Computed values

crystal	case	theory	bond-forming H···C distance [Å]	Mayer bond order between the bond-forming H and C atoms
first-order saddle point on the gas-phase protolysis pathway from Ga(C2H5)2Cl + HCl to Ga(C2H5)Cl2 + C2H6	singlet PES	ωB97X-D3(BJ)	1.54	0.25